Simulation summary

When Sc substituting for Hf (15-fold site) in Hf5Si3 (P63/mcm) (3.33% Sc) is calculated with r2SCAN-L, the density of states within about 0.4 eV of the Fermi level is 0.486 states/eV per atom.

We ran HSE06 hybrid DFT on the point defect Ag_Sn in D019 SnTi3 (P63/mmc, no. 194) (with 8.33% silver) (remark: doubtful: the average over energy may be far from the value at the Fermi level itself, and can even change the other way) and found that its density of states within about 0.4 eV of the Fermi level is 0.718 states/eV per atom.